r²SCAN run on Mg3RhIr2In3 [P-62m] finished: Rh 4d projected DOS at the Fermi level (states/eV per Rh atom) = 0.42, Ir 5d projected DOS at the Fermi level (states/eV per Ir atom) = 0.43, In 5s projected DOS at the Fermi level (states/eV per In atom) = 0.078, In 5p projected DOS at the Fermi level (states/eV per In atom) = 0.41
r²SCAN run on Ca-Pt-Sn compound Ca2Pt3Sn5 [Cmc21, orthorhombic] finished: Ca 3d projected DOS at the Fermi level (states/eV per Ca atom) = 0.19, Pt 5d projected DOS at the Fermi level (states/eV per Pt atom) = 0.14, Sn 5s projected DOS at the Fermi level (states/eV per Sn atom) = 0.045, Sn 5p projected DOS at the Fermi level (states/eV per Sn atom) = 0.24
r²SCAN run on Y-Zr-Cu compound YZrCu [P4/nmm, tetragonal] finished: Y 4d projected DOS at the Fermi level (states/eV per Y atom) = 0.48, Zr 4d projected DOS at the Fermi level (states/eV per Zr atom) = 0.78, Cu 3d projected DOS at the Fermi level (states/eV per Cu atom) = 0.11
r²SCAN run on scandium titanium gallium carbide (Sc2Ti4Ga3C3) [C2/c, monoclinic] finished: Sc 3d projected DOS at the Fermi level (states/eV per Sc atom) = 0.44, Ti 3d projected DOS at the Fermi level (states/eV per Ti atom) = 0.59, Ga 4s projected DOS at the Fermi level (states/eV per Ga atom) = 0.015, Ga 4p projected DOS at the Fermi level (states/eV per Ga atom) = 0.14, C 2p projected DOS at the Fermi level (states/eV per C atom) = 0.055
r²SCAN run on Tm3Os [Pnma] finished: Tm 5d projected DOS at the Fermi level (states/eV per Tm atom) = 0.60, Os 5d projected DOS at the Fermi level (states/eV per Os atom) = 0.23
r2SCAN+rVV10 run on ytterbium lead phosphide (YbPb2P2) [R-3m, rhombohedral] finished: Yb 5d projected DOS at the Fermi level (states/eV per Yb atom) = 0.024, Yb 4f projected DOS at the Fermi level (states/eV per Yb atom) = 0.29, Pb 6s projected DOS at the Fermi level (states/eV per Pb atom) = 0.020, Pb 6p projected DOS at the Fermi level (states/eV per Pb atom) = 0.067, P 3p projected DOS at the Fermi level (states/eV per P atom) = 0.075
r²SCAN run on Sc4Ge2Sb [I-42d, tetragonal] finished: Sc 3d projected DOS at the Fermi level (states/eV per Sc atom) = 0.96, Ge 4s projected DOS at the Fermi level (states/eV per Ge atom) = 0.004, Ge 4p projected DOS at the Fermi level (states/eV per Ge atom) = 0.064, Sb 5s projected DOS at the Fermi level (states/eV per Sb atom) = 0.004, Sb 5p projected DOS at the Fermi level (states/eV per Sb atom) = 0.059
r²SCAN run on Cr-Mn-Co-Ga compound CrMnCoGa [F-43m, cubic] finished: Cr 3d projected DOS at the Fermi level (states/eV per Cr atom) = 0.43, Mn 3d projected DOS at the Fermi level (states/eV per Mn atom) = 0.25, Co 3d projected DOS at the Fermi level (states/eV per Co atom) = 0.34, Ga 4s projected DOS at the Fermi level (states/eV per Ga atom) = 0.028, Ga 4p projected DOS at the Fermi level (states/eV per Ga atom) = 0.23
r²SCAN run on Ga-Al compound Ga3Al8 [C2/m, monoclinic] finished: Ga 4s projected DOS at the Fermi level (states/eV per Ga atom) = 0.11, Ga 4p projected DOS at the Fermi level (states/eV per Ga atom) = 0.23, Al 3p projected DOS at the Fermi level (states/eV per Al atom) = 0.22
r²SCAN run on Co-Pt compound Co2Pt7 [Fmmm, orthorhombic] finished: Co 3d projected DOS at the Fermi level (states/eV per Co atom) = 1.10, Pt 5d projected DOS at the Fermi level (states/eV per Pt atom) = 0.61
r²SCAN run on Ag-Au-Zn compound AgAu2Zn8 [Immm, orthorhombic] finished: Ag 4d projected DOS at the Fermi level (states/eV per Ag atom) = 0.032, Au 5d projected DOS at the Fermi level (states/eV per Au atom) = 0.038, Zn 3d projected DOS at the Fermi level (states/eV per Zn atom) = 0.004
r²SCAN run on Zr-Ti compound Zr3Ti [Cmcm, orthorhombic] finished: Zr 4d projected DOS at the Fermi level (states/eV per Zr atom) = 0.65, Ti 3d projected DOS at the Fermi level (states/eV per Ti atom) = 0.93
r²SCAN run on Zr-Ni-Ag compound ZrNiAg [P4/nmm, tetragonal] finished: Zr 4d projected DOS at the Fermi level (states/eV per Zr atom) = 0.49, Ni 3d projected DOS at the Fermi level (states/eV per Ni atom) = 0.23, Ag 4d projected DOS at the Fermi level (states/eV per Ag atom) = 0.023
r²SCAN run on Fe-Nb-Al compound Fe2NbAl [P4/mmm, tetragonal] finished: Fe 3d projected DOS at the Fermi level (states/eV per Fe atom) = 0.42, Nb 4d projected DOS at the Fermi level (states/eV per Nb atom) = 0.36, Al 3p projected DOS at the Fermi level (states/eV per Al atom) = 0.078
r²SCAN run on Sr-Ag-Ga compound SrAg3Ga [I4mm, tetragonal] finished: Sr 4d projected DOS at the Fermi level (states/eV per Sr atom) = 0.49, Ag 4d projected DOS at the Fermi level (states/eV per Ag atom) = 0.053, Ga 4s projected DOS at the Fermi level (states/eV per Ga atom) = 0.069, Ga 4p projected DOS at the Fermi level (states/eV per Ga atom) = 0.90
r²SCAN run on lanthanum niobium rhodium arsenide (La2NbRh4As3) [P-4m2, tetragonal] finished: La 5d projected DOS at the Fermi level (states/eV per La atom) = 0.31, La 4f projected DOS at the Fermi level (states/eV per La atom) = 0.060, Nb 4d projected DOS at the Fermi level (states/eV per Nb atom) = 0.42, Rh 4d projected DOS at the Fermi level (states/eV per Rh atom) = 0.34, As 4s projected DOS at the Fermi level (states/eV per As atom) = 0.008, As 4p projected DOS at the Fermi level (states/eV per As atom) = 0.16
r²SCAN run on Hf-Ir-In compound Hf6IrIn2 [P-62m, hexagonal] finished: Hf 5d projected DOS at the Fermi level (states/eV per Hf atom) = 1.05, Ir 5d projected DOS at the Fermi level (states/eV per Ir atom) = 0.34, In 5s projected DOS at the Fermi level (states/eV per In atom) = 0.019, In 5p projected DOS at the Fermi level (states/eV per In atom) = 0.20
r2SCAN+rVV10 run on rubidium lanthanum protactinium sulfide (Rb2LaPaS4) [P2/m, monoclinic] finished: La 5d projected DOS at the Fermi level (states/eV per La atom) = 0.34, La 4f projected DOS at the Fermi level (states/eV per La atom) = 0.054, Pa 6d projected DOS at the Fermi level (states/eV per Pa atom) = 0.68, Pa 5f projected DOS at the Fermi level (states/eV per Pa atom) = 1.79, S 3p projected DOS at the Fermi level (states/eV per S atom) = 0.038
r²SCAN run on hafnium tantalum silicide (Hf5TaSi4) [P4/m, tetragonal] finished: Hf 5d projected DOS at the Fermi level (states/eV per Hf atom) = 0.71, Ta 5d projected DOS at the Fermi level (states/eV per Ta atom) = 0.80, Si 3p projected DOS at the Fermi level (states/eV per Si atom) = 0.087
r²SCAN run on distrontium rhodate (Sr2RhO4) [I41/acd, tetragonal] finished: Sr 4d projected DOS at the Fermi level (states/eV per Sr atom) = 0.041, Rh 4d projected DOS at the Fermi level (states/eV per Rh atom) = 1.48, O 2p projected DOS at the Fermi level (states/eV per O atom) = 0.24
r²SCAN run on Cu-Zn-Al compound CuZnAl [Imm2, orthorhombic] finished: Cu 3d projected DOS at the Fermi level (states/eV per Cu atom) = 0.067, Zn 3d projected DOS at the Fermi level (states/eV per Zn atom) = 0.010, Al 3p projected DOS at the Fermi level (states/eV per Al atom) = 0.24
r²SCAN run on yttrium iridium phosphide (Y2Ir12P7) [P-3, trigonal] finished: Y 4d projected DOS at the Fermi level (states/eV per Y atom) = 0.32, Ir 5d projected DOS at the Fermi level (states/eV per Ir atom) = 0.57, P 3p projected DOS at the Fermi level (states/eV per P atom) = 0.16
r²SCAN run on Sc6CrS8 [I4/mmm] finished: Sc 3d projected DOS at the Fermi level (states/eV per Sc atom) = 0.67, Cr 3d projected DOS at the Fermi level (states/eV per Cr atom) = 0.12, S 3p projected DOS at the Fermi level (states/eV per S atom) = 0.050
r2SCAN+rVV10 run on La-Rh-Bi compound LaRhBi3 [Pbcm, orthorhombic] finished: La 5d projected DOS at the Fermi level (states/eV per La atom) = 0.35, La 4f projected DOS at the Fermi level (states/eV per La atom) = 0.11, Rh 4d projected DOS at the Fermi level (states/eV per Rh atom) = 0.67, Bi 6s projected DOS at the Fermi level (states/eV per Bi atom) = 0.036, Bi 6p projected DOS at the Fermi level (states/eV per Bi atom) = 0.35
r²SCAN run on Ba-Mg-Au-Sn compound BaMgAu2Sn [I-4m2, tetragonal] finished: Ba 5d projected DOS at the Fermi level (states/eV per Ba atom) = 0.60, Au 5d projected DOS at the Fermi level (states/eV per Au atom) = 0.084, Sn 5s projected DOS at the Fermi level (states/eV per Sn atom) = 0.031, Sn 5p projected DOS at the Fermi level (states/eV per Sn atom) = 0.75
r²SCAN run on Y-Sc-Fe compound YScFe10 [Pmmm, orthorhombic] finished: Y 4d projected DOS at the Fermi level (states/eV per Y atom) = 0.51, Sc 3d projected DOS at the Fermi level (states/eV per Sc atom) = 0.46, Fe 3d projected DOS at the Fermi level (states/eV per Fe atom) = 0.63
r²SCAN run on Ni2MnIn [I4/mmm] finished: Ni 3d projected DOS at the Fermi level (states/eV per Ni atom) = 0.41, Mn 3d projected DOS at the Fermi level (states/eV per Mn atom) = 0.24, In 5s projected DOS at the Fermi level (states/eV per In atom) = 0.047, In 5p projected DOS at the Fermi level (states/eV per In atom) = 0.32
r2SCAN+rVV10 run on Ba6PtAs2N [P21/c, monoclinic] finished: Ba 5d projected DOS at the Fermi level (states/eV per Ba atom) = 0.092, Pt 5d projected DOS at the Fermi level (states/eV per Pt atom) = 0.008, As 4s projected DOS at the Fermi level (states/eV per As atom) = 0.005, As 4p projected DOS at the Fermi level (states/eV per As atom) = 0.028, N 2p projected DOS at the Fermi level (states/eV per N atom) = 0.038
r²SCAN run on lithium holmium germanide (LiHoGe) [P-62m, hexagonal] finished: Ho 5d projected DOS at the Fermi level (states/eV per Ho atom) = 0.061, Ge 4s projected DOS at the Fermi level (states/eV per Ge atom) = 0.001, Ge 4p projected DOS at the Fermi level (states/eV per Ge atom) = 0.056
r²SCAN run on La-Au-In compound La3Au9In2 [Immm, orthorhombic] finished: La 5d projected DOS at the Fermi level (states/eV per La atom) = 0.80, La 4f projected DOS at the Fermi level (states/eV per La atom) = 0.11, Au 5d projected DOS at the Fermi level (states/eV per Au atom) = 0.063, In 5s projected DOS at the Fermi level (states/eV per In atom) = 0.055, In 5p projected DOS at the Fermi level (states/eV per In atom) = 0.49
r²SCAN run on Ca2Fe2CP2 [C2/m] finished: Ca 3d projected DOS at the Fermi level (states/eV per Ca atom) = 0.12, Fe 3d projected DOS at the Fermi level (states/eV per Fe atom) = 0.42, C 2p projected DOS at the Fermi level (states/eV per C atom) = 0.087, P 3p projected DOS at the Fermi level (states/eV per P atom) = 0.15
r²SCAN run on Yb-Au-Pb compound Yb2Au2Pb [P4/mbm, tetragonal] finished: Yb 5d projected DOS at the Fermi level (states/eV per Yb atom) = 0.37, Yb 4f projected DOS at the Fermi level (states/eV per Yb atom) = 1.12, Au 5d projected DOS at the Fermi level (states/eV per Au atom) = 0.052, Pb 6s projected DOS at the Fermi level (states/eV per Pb atom) = 0.038, Pb 6p projected DOS at the Fermi level (states/eV per Pb atom) = 0.51